Calculated properties

La,Ge-codoped polar orthorhombic (Pca2_1) Hf0.5Zr0.5O2 with La on 12.5% and Ge on 6.25% of the cation sites and compensating vacancies on 3.12% of the O sites, zero stress, one Hf13Zr13La4Ge2O62 SQS supercell, coherent switching, oxygen moving across the cation planes, Pbcm pathway; HSE06 on r2SCAN+rVV10 geometries (remark: includes an atom's hop to another site); calculated band gap (at the transition state) 4.49 eV
pair of neutral B and Zn atoms in vacuum, lowest-lying state found, unrestricted orbitals; scalar-relativistic LDA (remark: unlike r2SCAN's); number of unpaired electrons (n_α − n_β) at r = 1.5 Å 1; number of unpaired electrons (n_α − n_β) at r = 1.6 Å 1
rutile-type TiO2 with 1 Sc on the Ti sublattice and 1 F on the O sublattice per 8-formula-unit cell, stress-free Imm2 phase, lowest-energy configuration sampled, parent rutile axes ordered a ≤ b; DFT (LDA) (remark: not checked against measurements; undoped rutile TiO2 comes out much too soft; includes local shifts around the defects); average polar displacement of Ti along a 0.032 angstrom; mean Ti polar displacement along the b axis 0.032 angstrom; site-averaged Ti polar displacement δ_c 0.000 angstrom; point-charge polarization with formal ionic charges 6.9 μC/cm²
gas-phase reaction Al(CH3CH(CH2)CH3)2Br → Al(CH3CH(CH2)CH3)2 + Br; a collision-limit estimate on PBE0-D3(BJ) with Lindemann falloff (remark: not checked against measurements); lg(k_upper / s⁻¹) at 300 °C, 100 Pa of N2 -23.1
gas-phase reaction BF → B + F; ωB97M-V//PBE0-D3(BJ) (remark: not checked against measurements); ΔH_diss(298 K) of the bond 764.3 kJ mol⁻¹; G(products) − G(reactants) at 298 K and 1 bar 731 kJ mol⁻¹; G(products) − G(reactants) at 500 K and 1 bar 708 kJ mol⁻¹; G(products) − G(reactants) at 700 K and 1 bar 684 kJ mol⁻¹
gas-phase reaction Sn(nPr)Cl3 → SnHCl3 + propene; PBE0-D3(BJ) (remark: not checked against measurements); reaction enthalpy at 298 K 136.4 kJ mol⁻¹; entropy of reaction at 298 K and 1 bar 161 J/(mol K)
slab model of the orthorhombic Pca21 HfO2 (101) surface (free-standing, 8 cation layers), polar axis ∥ c, biaxial strain ε = -1.5%, uncapped, P+ and P− faces as in the as-cut film; r2SCAN+rVV10 (remark: not checked against measurements; the film left that phase as it relaxed, and what it became depends on the search); interlayer spacing between cation layers 1 and 2 (numbered from the positively polarized surface) 1.669 angstrom; interlayer spacing between cation layers 2 and 3 (numbered from the positively polarized surface) 1.986 angstrom; interlayer spacing between cation layers 3 and 4 (numbered from the positively polarized surface) 1.995 angstrom; interlayer spacing between cation layers 4 and 5 (numbered from the positively polarized surface) 1.933 angstrom; interlayer spacing between cation layers 5 and 6 (numbered from the positively polarized surface) 1.995 angstrom; interlayer spacing between cation layers 6 and 7 (numbered from the positively polarized surface) 1.987 angstrom
corundum (Al2O3), phosphorus replacing oxygen, charge +1, atom: O with 1 P at 1.84 Å and 3 Al at 1.92 to 2.09 Å, 1.8 Å from the defect; HSE06 ΔSCF on r2SCAN geometries (remark: such values missed their lab check); ΔBE(O 1s) vs. defect-free bulk 1.44 eV
cobalt impurity at a Σ13 (431)/[-111] symmetric tilt grain boundary in face-centered cubic copper, substitutional at Cu site, 3.07 solute atoms/nm²; r2SCAN + Landauer transport (remark: this method missed its lab check on pure metals' clean boundaries; the functionals differ widely on the added resistance; what a magnetic solute adds depends strongly on the functional; may not be converged); RA_↑ 0.303 fΩ m²; specific resistance of the spin-down channel 0.521 fΩ m²
Co native oxide surface model: wurtzite CoO(0001), 5.7 OH/nm², all bridging, MoOF4 adsorbed, lateral cell area: 1.40 nm²; r2SCAN+rVV10 (remark: not checked against measurements; includes a rearrangement of the surface); energy of molecular adsorption, with negative values meaning bound -2.86 eV
H at the asymmetric 70° grain boundary (10 -6 -4 1)/(8 -6 -2 -9) in hcp Ru, lowest arrangement found, 7.94 solute atoms per nm²; DFT (r2SCAN) (remark: not checked against measurements; the solute changed the boundary's structure; a lower structure may exist); average E_seg per solute atom with respect to the preferred site in bulk Ru, negative if bound -0.36 eV
Be-Ge co-doped wurtzite AlN with 12.5% Be and 12.5% Ge on the cation sites, stress-free, Al36Be6Ge6N48 SQS supercell, one configuration; DFT (PBEsol); static dielectric constant perpendicular to c at fixed strain 9.05; ε_∥(0) for E ∥ c at fixed strain 10.60
the third transition state in the aqueous cleavage of the Si-Si bond of Si(SiH3)(OH)2-SiH3 (a cluster model of silicon) by NH3, 3 further explicit waters, etchant at 1 mol/L, associative path; at this point: H transfer; ωB97M-V/SMD//B3LYP-D4; IAO partial charge of the central Si 1.47 e; leaving-silicon IAO charge -0.08 e
non-crystalline In–Ga–Zn oxide with [In]:[Ga]:[Zn] = 3:2:1, Ga atom (bonded to 4 O at 1.79 to 1.90 Å) (the higher in coupling of 2 such), defect-free, melt-quenched sample 1; HSE06 on r2SCAN geometries (remark: such values missed their lab check; a learned potential made the glass); ⁷¹Ga QCC (C_Q) 17.4 MHz
amorphous Si4O5N2 with one added Cu atom, charge q = +1, average of all cells; DFT (r2SCAN) (remark: not checked against measurements; a learned potential made the glass); energy barrier to migrate 10 Å from the most stable site 1.82 eV
an interstitial O2 molecule in amorphous In-Ga-Zn oxide (In:Ga:Zn = 1:4:1), at a site beside a void where it rests at charge 0 as a triplet O2 molecule, with O bonded to no metal, and O bonded to no metal, Fermi level at the conduction band minimum, against O2 gas; hybrid DFT (HSE06) (remark: a learned potential made the glass; not checked against measurements, and a related check on crystals missed; without dispersion; one site in one model); E_form, charge state 0 1.28 eV; E_form, charge state -1 0.35 eV; E_form, charge state -2 -0.12 eV